formula & space group & method & remark & result \\
\hline
Y2PtAg & P4/mmm & TM & - & volume 22 Å³ per atom \\
Zr2NiZn & P4/mmm & HSE12s & - & theoretical band gap 0.0 eV \\
Ga2Co3Mn & P2/m & PBEsol+DMFT & - & largest lasting moment of a d shell in the paramagnet 3.427 μB; largest instantaneous moment of a d shell 3.610 μB \\
Al4AsSe3 & I4/mmm & HISS & without LO-TO splitting & top optical phonon 238 cm⁻¹ \\